FeO₄ (iron oxide) (space group C2/c, no. 15), constrained to the RuO₄ lattice by rev-vdW-DF2 → conduction-band effective mass 2.23 m0
cubic SrSnO3 (space group Pm-3m) by r2SCAN meta-GGA → conduction-band effective mass 0.21 m0
SnHfS₄ (tin hafnium sulfide) (space group P3m1, no. 156), constrained to the SnPtS₄ lattice by PBE+D3(BJ) → conduction-band effective mass 0.53 m0
HfPtS₂Se₂ (space group Pm, no. 6), [010], [100] shear strain component = +2.25% by PBE+D3(BJ) → conduction-band effective mass 0.50 m0
CsNa₃Se₆ (cesium sodium selenide) (space group Cm, no. 8) by DFT (PBEsol) (remark: doubtful) → conduction-band effective mass 0.49 m0
Cu₄ClI₃ (space group Cm, no. 8), at 2 GPa by GFN1-xTB (tight binding) → conduction-band effective mass 0.22 m0
Ba₂ZrSnO₆ (barium zirconium tin oxide) (space group P4/mmm, no. 123), under biaxial strain of +2.4% in the (001) plane by DFT (PBE) → conduction-band effective mass 0.31 m0
Pb2HfTiO6 (space group P4/mmm) by r2SCAN meta-GGA (remark: doubtful) → conduction-band effective mass 0.80 m0